Calculated properties

With HISS, we obtain for TaNbC (Cm, #8) a DOS within ~0.4 eV of EF of 0.290 states/eV per atom and a ΔH_mix relative to Nb2C (P-31m) and Ta2C (P-31m) of -3.689 meV/atom.
Calculations on In2AsSb (P-4m2, #115) with PET-OMAD-S (machine-learned potential) (remark: without LO-TO splitting) yield an ω_max(Γ) of 198 cm^-1.
With SevenNet-l3i5 (machine-learned potential), we obtain for K2RbScI6 (R3, #146) an incompressibility of 7 GPa.
Calculations on CaAl2S4 (R-3m) (+4.5% shear strain between [1-100] and [0001]) with PET-OMAD-S+D3(BJ) (machine-learned potential) yield an energy difference ΔE with respect to the unstrained lattice of 1.953 meV/atom and a σ_shear of 0.673 GPa.
Calculations on Ba2BiNbO6 (C2/m, #12) with r²SCAN+D3(BJ) yield a static εr of 204.9.
With DFT (PBEsol), we obtain for CaCo2Si2 (I4/mmm, #139) ((001) biaxial strain, ε = +1.2%) a softest optical mode frequency at q = 0 (negative if unstable) of 211.2 cm^-1.
With r²SCAN+D3(BJ), we obtain for Rh4Cu (I4/m, #87) an atomic volume of 13.2 Å^3/atom.
With LDA (VWN), we obtain for Cu2NiPt (P4/mmm, #123) (constrained to the Cu2NiCo lattice) a magnetic moment per atom of 0.00 Bohr magnetons per atom.